First-principles data

NaC (010) [Immm], 8.1 Å thick film; DFT-HSE06; CBM depth below vacuum: 1.64 eV
RbK2SnSb3 [Cm]; SevenNet-l3i5 (machine-learned potential) (remark: without LO-TO splitting); highest phonon wavenumber at q = 0 (without LO–TO splitting): 126 cm-1
Pd₃Ag₅ [C2/m]; PET-MAD-S 1.6 (machine-learned potential); E_form: -0.04 eV/atom
In₂ScYN₄ [P2₁/m]; SevenNet-l3i5 (machine-learned potential); E_form: -0.77 eV/atom